an O vacancy in amorphous InGaZnO4 of low density (5.53 g/cm³), 168-atom sample no. 6 by r2SCAN + transition-state theory (remark: a learned potential made the glass; not checked against measurements) => base-10 logarithm of the defect diffusivity in cm²/s at 100 °C, Fermi energy at the conduction band edge, with trapping at charge 0 -17.6, base-10 logarithm of the defect diffusivity in cm²/s at 200 °C, Fermi energy at the conduction band edge, with trapping at charge 0 -14.2, base-10 logarithm of the defect diffusivity in cm²/s at 300 °C, Fermi energy at the conduction band edge, with trapping at charge 0 -12.0, base-10 logarithm of the defect diffusivity in cm²/s at 400 °C, Fermi energy at the conduction band edge, with trapping at charge 0 -10.5